First-principles data

Q: What does DFT (r2SCAN) give for NiPtS2 [P42/m, #84]?
A: The theoretical direct gap Eg^dir is 0.09 eV.

Task: estimate the hybrid DFT (HSE06) result for ZB indium arsenide.
Answer: theoretical direct gap Eg^dir 0.43 eV
Measurements on InAs (F-43m) find a band gap of 0.36 eV (zincblende, 298 K).

Task: estimate the hybrid DFT (HSE06) result for HgTa3O7F3 [Amm2].
Answer: theoretical direct gap Eg^dir 2.89 eV, density 7.73 g/cm³ and energy relative to competing phases 114 meV atom⁻¹

Q: What does hybrid DFT (HSE06) give for tin tungstate [Pnna, #52]?
A: The theoretical direct gap Eg^dir is 2.41 eV, the density is 7.31 g/cm³ and the energy relative to competing phases is 11 meV atom⁻¹.
Experimentally, SnWO4 (β, cubic, P213) has a band gap of 2.6 eV.

Q: What does HSE06+D3 give for GeSbS [Pnna]?
A: The theoretical direct gap Eg^dir is 1.86 eV, the density is 4.66 g/cm³ and the energy relative to competing phases is 54 meV atom⁻¹.

Task: estimate the hybrid DFT (HSE06) result for CoAl3O6 [R3, #146].
Answer: theoretical direct gap Eg^dir 4.82 eV

Task: estimate the hybrid DFT (HSE06) result for Ge2Ta2O9 [R-3c, #167].
Answer: theoretical direct gap Eg^dir 5.20 eV and theoretical fundamental gap including spin–orbit effects 5.11 eV

Q: What does hybrid DFT (HSE06) give for TiVO3 [R-3, #148]?
A: The theoretical direct gap Eg^dir is 1.66 eV.